First-principles data

We ran rev-vdW-DF2 on a bilayer of H-WSTe (S-W-Te from the bottom) on H-WSTe (Te-W-S from the bottom) in AbA AbA stacking (sites labeled bottom to top, uppercase for anions and lowercase for cations) (remark: not checked against measurements; sensitive to the choice of valence shells) and found that its energy relative to AbA BcB stacking is 85.76 meV per unit cell and its interlayer spacing between the facing atomic planes is 3.604 Å.
When near-surface H out-diffusion in Mo(111) (hydrogen overlayer of 15.5 atoms/nm² (8 per cell), most loosely bound atom migrating from its most stable interstitial site in the top 2.15 Å to its most stable adsorption site, others left adsorbed) is calculated with rev-vdW-DF2 (remark: not checked against measurements; a lower route may have been missed; rough, as the saddle is mainly a motion of other atoms), the zero-point correction to the barrier is -0.01 eV and the rate prefactor (300 °C) is 9.9e+12 s⁻¹.
When H3PO4-assisted hydrolysis of the Si–N bond in the SiCN cluster model Si(NH2)3-NHSi(CH3)3 in aqueous solution (3 extra explicit H2O, [etchant] = 1 M, associative pathway) is calculated with ωB97M-V/C-PCM//B3LYP-D4 (remark: this method missed its lab check; probably overstates the barrier, as another protonated group would leave first; another of the molecules may react from a side branch more easily; rough, as its top isn't a saddle; ωB97M-V's Si-N barriers are far below those from measured etch rates), the Gibbs energy barrier at 25 °C (largest rise from the reactants or any minimum reached first, even off the path) is 28.3 kJ/mol and the log10 of the Eyring rate per bond in s⁻¹ (25 °C, 1 mol/L of etchant) is 7.8.
When the gas-phase abstraction Sc(MeCp)3 + CH3 → Sc(cyclo[C(CH2)CHCHCHCH])(MeCp)2 + CH4 is calculated with ωB97M-V//ωB97X-D3(BJ) (remark: this method missed its lab check on transition metals' reaction enthalpies), the reaction enthalpy at 298 K is -89.1 kJ/mol, the Gibbs energy of reaction at 100 °C and 1 bar is -86.3 kJ/mol, the Gibbs energy of reaction at 200 °C and 1 bar is -85.6 kJ/mol, the Gibbs energy of reaction at 300 °C and 1 bar is -84.9 kJ/mol and the Gibbs energy of reaction at 400 °C and 1 bar is -84.1 kJ/mol.
When a Cr atom occupying a Zn lattice site in zincite (OZn) (1 × 10^20 defects per cm^3, each with charge +1 and 3 unpaired electrons, no scattering by free carriers, mean over crystal directions) is calculated with r²SCAN + T-matrix and Boltzmann transport (remark: this method missed its lab check on dopants that give free carriers; leaves out scattering by the defect's spin or reorientation), the lattice thermal conductivity at 300 K (with only the defect's mass change) is 47.4 W/(m K).
We ran hybrid DFT (HSE06) on an O–Ti defect pair (O_i–Ti_In) in bixbyite In2O3 (Ia-3) (charge +2, spin 1/2, on the In site with 6 O at a mean 2.19 Å, about C1 symmetry, nucleus: O with 1 Ti at 1.92 Å and 3 In at 2.23 to 2.36 Å, 2.46 Å from the atom with the most spin) and found that its isotropic ¹⁷O hyperfine coupling a is -0.06 MHz, its axial ¹⁷O hyperfine coupling b (A∥ = a + 2b) is -5.45 MHz, its quadrupole coupling eQVzz/h of ¹⁷O is 1.99 MHz, its field-gradient asymmetry η is 0.10, its net spin on the atom (in its Voronoi cell) is 0.030 electrons and its net p spin on the atom (in its PAW sphere) is 0.028 electrons.
We ran rev-vdW-DF2//r²SCAN+rVV10 on the reaction ZrBr2* + 2 F* → Zr vacancy + ZrF2Br2(g) at a top Zr atom (originally bonded to 6 F) on amorphous ZrF4 (1.39 nm² cell) (remark: not checked against measurements; one site of one small amorphous model) and found that its desorption energy of the etch product is 1.94 eV.
We ran rev-vdW-DF2 on an ordered monolayer of the silanetriol C11H27NO3Si (O-H* + R-Si(OH)3 → O-Si(OH)2R* + H2O, R = 11-aminoundecyl) on 4H-SiC(0001), with one OH on each top Si atom (remark: not checked against measurements; on the hexagonally stacked one of this polytype's two terraces; the silanes aren't cross-linked; a small difference, which magnifies errors) and found that its reaction energy per added molecule (on going from 3.49 to 4.07 per nm², negative if favourable) is -1.4 eV and its reaction energy per added molecule (on going from 4.07 to 4.88 per nm², negative if favourable) is 1.9 eV.